DFT results

| crystal | space group | theory | result |
|---|---|---|---|
| antifluorite K2O | Fm-3m | r2SCAN meta-GGA | per-axis rms displacement of K atoms from equilibrium at 0 K 0.062 Å; per-axis rms displacement of O atoms from equilibrium at 0 K 0.072 Å |
| Sr2YFe3O8 (strontium yttrium iron oxide) | P4/mmm, tetragonal | r2SCAN+U | per-axis rms displacement of Sr atoms from equilibrium at 0 K 0.041 Å; per-axis rms displacement of Y atoms from equilibrium at 0 K 0.036 Å; per-axis rms displacement of Fe atoms from equilibrium at 0 K 0.038 Å; per-axis rms displacement of O atoms from equilibrium at 0 K 0.059 Å |